Computed values

[r²SCANh] CsRbPdSe2 in C2/m, C2/m order with 43% unlike pairs (remark: doubtful: it includes the strain energy of another functional's geometry): configurational energy relative to the ordered C2/m structure containing 71% unlike pairs = -3.786 meV per atom